First-principles data

Formula & Symmetry & Method & Result \\
\hline
YPdSn & P-62m, no. 189 & r²SCAN & electrons per atom (filled shells, Sn 5p) 2.9; band centre from the Fermi level (filled shells, Sn 5p) -2.82 eV \\
ReB2-type WB2 & P63/mmc & r²SCAN & electrons per atom (filled shells, W 5d) 4.7; band centre from the Fermi level (filled shells, W 5d) -3.18 eV; electrons per atom (filled shells, B 2p) 2.5; band centre from the Fermi level (filled shells, B 2p) -4.24 eV \\
LaFeSi$_{2}$ & Cmcm, no. 63 & r²SCAN & electrons per atom (filled shells, Si 3p) 2.9; band centre from the Fermi level (filled shells, Si 3p) -3.37 eV \\
SrCaMgSbAs & Cmc21 & r2SCAN+rVV10 & electrons per atom (filled shells, As 4p) 5.0; band centre from the valence band top (filled shells, As 4p) -1.61 eV \\
HfRu$_{2}$Zn & P4/mmm, no. 123 & r²SCAN & electrons per atom (filled shells, Hf 5d) 2.9; band centre from the Fermi level (filled shells, Hf 5d) -2.45 eV; electrons per atom (filled shells, Ru 4d) 7.6; band centre from the Fermi level (filled shells, Ru 4d) -1.94 eV; electrons per atom (filled shells, Zn 3d) 9.9; band centre from the Fermi level (filled shells, Zn 3d) -6.85 eV \\
Gd$_{3}$Al$_{2}$ & P4$_{2}$/mnm, no. 136 & r²SCAN & electrons per atom (filled shells, Gd 5d) 2.2; band centre from the Fermi level (filled shells, Gd 5d) -1.48 eV; electrons per atom (filled shells, Gd 4f) 7.0; band centre from the Fermi level (filled shells, Gd 4f) -5.43 eV; electrons per atom (filled shells, Al 3p) 2.3; band centre from the Fermi level (filled shells, Al 3p) -1.89 eV \\
NaFePO$_{4}$ & Pnma, no. 62 & r2SCAN+U & electrons per atom (filled shells, Fe 3d) 6.2; band centre from the valence band top (filled shells, Fe 3d) -3.25 eV; electrons per atom (filled shells, P 3p) 1.1; band centre from the valence band top (filled shells, P 3p) -6.31 eV; electrons per atom (filled shells, O 2p) 5.1; band centre from the valence band top (filled shells, O 2p) -3.99 eV \\
NaGaTa(PO4)3 & R3c & r²SCAN & electrons per atom (filled shells, Ga 4s) 0.5; band centre from the valence band top (filled shells, Ga 4s) -8.02 eV; electrons per atom (filled shells, Ga 4p) 0.8; band centre from the valence band top (filled shells, Ga 4p) -5.56 eV; electrons per atom (filled shells, Ta 5d) 2.3; band centre from the valence band top (filled shells, Ta 5d) -5.08 eV \\
MoC$_{3}$OS$_{2}$Cl$_{7}$ & Pc, no. 7 & r2SCAN+U+rVV10 & electrons per atom (filled shells, S 3p) 3.5; band centre from the valence band top (filled shells, S 3p) -4.08 eV; electrons per atom (filled shells, Cl 3p) 5.2; band centre from the valence band top (filled shells, Cl 3p) -2.40 eV \\
AcCoRhO$_{6}$ & P312, no. 149 & r2SCAN+U & electrons per atom (filled shells, Co 3d) 7.1; band centre from the valence band top (filled shells, Co 3d) -2.48 eV; electrons per atom (filled shells, Rh 4d) 6.5; band centre from the valence band top (filled shells, Rh 4d) -4.57 eV; electrons per atom (filled shells, Ac 6d) 0.9; band centre from the valence band top (filled shells, Ac 6d) -3.48 eV \\
orthorhombic KGdF$_{4}$ & - & r²SCAN & electrons per atom (filled shells, F 2p) 5.6; band centre from the valence band top (filled shells, F 2p) -1.31 eV \\
Nb$_{3}$Mo$_{3}$B$_{4}$ & Amm2, no. 38 & r²SCAN & electrons per atom (filled shells, Nb 4d) 4.1; band centre from the Fermi level (filled shells, Nb 4d) -3.38 eV; electrons per atom (filled shells, Mo 4d) 5.1; band centre from the Fermi level (filled shells, Mo 4d) -3.17 eV; electrons per atom (filled shells, B 2p) 2.5; band centre from the Fermi level (filled shells, B 2p) -4.07 eV \\
Sr$_{2}$RhZn$_{3}$Ga$_{4}$ & P-4m2, no. 115 & r²SCAN & electrons per atom (filled shells, Rh 4d) 8.5; band centre from the Fermi level (filled shells, Rh 4d) -2.29 eV; electrons per atom (filled shells, Zn 3d) 9.9; band centre from the Fermi level (filled shells, Zn 3d) -7.58 eV; electrons per atom (filled shells, Ga 4s) 1.5; band centre from the Fermi level (filled shells, Ga 4s) -6.37 eV \\
U2Os3Si5 & C2/c & r²SCAN & electrons per atom (filled shells, Si 3p) 2.6; band centre from the Fermi level (filled shells, Si 3p) -4.07 eV \\
orthorhombic perovskite lanthanum chromite & - & r2SCAN+U & electrons per atom (filled shells, La 5d) 1.1; band centre from the valence band top (filled shells, La 5d) -3.56 eV; electrons per atom (filled shells, La 4f) 0.2; band centre from the valence band top (filled shells, La 4f) -2.58 eV; electrons per atom (filled shells, Cr 3d) 4.1; band centre from the valence band top (filled shells, Cr 3d) -2.30 eV \\
Rb$_{3}$SI & Pnma, no. 62 & r2SCAN+rVV10 & electrons per atom (filled shells, Rb 4p) 6.0; band centre from the valence band top (filled shells, Rb 4p) -10.97 eV; electrons per atom (filled shells, S 3p) 5.4; band centre from the valence band top (filled shells, S 3p) -0.22 eV; electrons per atom (filled shells, I 5p) 5.7; band centre from the valence band top (filled shells, I 5p) -2.66 eV \\
YMnInS$_{3}$ & Pnma, no. 62 & r²SCAN & electrons per atom (filled shells, Y 4d) 1.7; electrons per atom (filled shells, Mn 3d) 5.3; band centre from the valence band top (filled shells, Mn 3d) -2.96 eV; electrons per atom (filled shells, In 5s) 1.7; band centre from the valence band top (filled shells, In 5s) -3.45 eV; electrons per atom (filled shells, In 5p) 1.2 \\
Fe$_{5}$Pt & P4/mmm, no. 123 & r²SCAN & electrons per atom (filled shells, Fe 3d) 6.7; band centre from the Fermi level (filled shells, Fe 3d) -2.77 eV; electrons per atom (filled shells, Pt 5d) 9.0; band centre from the Fermi level (filled shells, Pt 5d) -4.34 eV \\
Sc4SnGeC2 & P-6m2 & r²SCAN & electrons per atom (filled shells, Ge 4p) 3.0; band centre from the Fermi level (filled shells, Ge 4p) -2.06 eV; electrons per atom (filled shells, C 2p) 3.5; band centre from the Fermi level (filled shells, C 2p) -2.04 eV \\
Sc$_{2}$MgGa$_{3}$ & Fmmm, no. 69 & r²SCAN & electrons per atom (filled shells, Sc 3d) 2.0; band centre from the Fermi level (filled shells, Sc 3d) -1.55 eV; electrons per atom (filled shells, Ga 4s) 1.1; band centre from the Fermi level (filled shells, Ga 4s) -6.84 eV; electrons per atom (filled shells, Ga 4p) 2.6; band centre from the Fermi level (filled shells, Ga 4p) -2.92 eV \\
RbCeSeS & R3m & r2SCAN+rVV10 & electrons per atom (filled shells, Rb 4p) 6.0; band centre from the valence band top (filled shells, Rb 4p) -11.73 eV; electrons per atom (filled shells, Ce 5d) 1.7; electrons per atom (filled shells, Ce 4f) 1.2; band centre from the valence band top (filled shells, Ce 4f) -0.28 eV; electrons per atom (filled shells, Se 4p) 4.8 \\
SrY$_{2}$Se$_{4}$ & Pnma, no. 62 & r2SCAN+rVV10 & electrons per atom (filled shells, Y 4d) 1.8; electrons per atom (filled shells, Se 4p) 4.9; band centre from the valence band top (filled shells, Se 4p) -1.95 eV \\
Sc$_{3}$Ag$_{2}$Ga$_{4}$ & C2/m, no. 12 & r²SCAN & electrons per atom (filled shells, Sc 3d) 1.8; band centre from the Fermi level (filled shells, Sc 3d) -2.00 eV; electrons per atom (filled shells, Ag 4d) 9.7; band centre from the Fermi level (filled shells, Ag 4d) -5.63 eV; electrons per atom (filled shells, Ga 4s) 1.1; band centre from the Fermi level (filled shells, Ga 4s) -7.01 eV \\
Y$_{2}$InS & R-3m, no. 166 & r2SCAN+rVV10 & electrons per atom (filled shells, Y 4d) 2.1; band centre from the Fermi level (filled shells, Y 4d) -2.73 eV; electrons per atom (filled shells, In 5s) 1.2; band centre from the Fermi level (filled shells, In 5s) -5.34 eV; electrons per atom (filled shells, In 5p) 2.2; band centre from the Fermi level (filled shells, In 5p) -1.65 eV \\